Computed values

With r2SCAN, we obtain for Zn2MoO5 in C2 a theoretical E_gap of 1.97 eV. Calculations on C12H12Cl4N2Ni in P-1 with rev-vdW-DF2 yield a theoretical E_gap of 0.61 eV. With HSE12s, we obtain for Pd6FeHf in P4/mmm, no. 123 (biaxial ε∥ = -1.6%, (001) plane) a theoretical E_gap of 0.00 eV. With B3PW91, we obtain for C4H9N5 in C2/c (-1.5% biaxial strain in the (001) plane, other dimensions held) a theoretical E_gap of 7.26 eV.